First-principles data

When hexagonal Ir₂K₃O₉Zr (space group P6₃/mmc) is calculated with r2SCAN meta-GGA, the r.m.s. amplitude of thermal vibration of O along the c-axis at T = 298 K is 0.090 Å and the √⟨u_⊥c²⟩ of O at 298 K is 0.089 Å.

We ran r2SCAN meta-GGA on orthorhombic B₃Ba₅CNO₉ (space group C222₁) and found that its u_rms(N) along a at 298 K is 0.174 Å, its b-axis RMS displacement of N at 298 K is 0.168 Å and its r.m.s. amplitude of thermal vibration of N along the c-axis at T = 298 K is 0.188 Å.

When MgNiSi2O6 (space group C2/c) is calculated with r2SCAN+U, the u_rms(Mg) along a at 298 K is 0.084 Å, the b-axis RMS displacement of Mg at 298 K is 0.077 Å, the r.m.s. amplitude of thermal vibration of Mg along the c-axis at T = 298 K is 0.071 Å, the u_rms(Ni) along a at 298 K is 0.066 Å, the b-axis RMS displacement of Ni at 298 K is 0.064 Å and the r.m.s. amplitude of thermal vibration of Ni along the c-axis at T = 298 K is 0.061 Å.

When rhombohedral FLuS (space group R3̄m) is calculated with r2SCAN meta-GGA, the r.m.s. amplitude of thermal vibration of Lu along the c-axis at T = 298 K is 0.087 Å, the √⟨u_⊥c²⟩ of Lu at 298 K is 0.077 Å, the r.m.s. amplitude of thermal vibration of S along the c-axis at T = 298 K is 0.076 Å, the √⟨u_⊥c²⟩ of S at 298 K is 0.089 Å, the r.m.s. amplitude of thermal vibration of F along the c-axis at T = 298 K is 0.133 Å and the √⟨u_⊥c²⟩ of F at 298 K is 0.087 Å.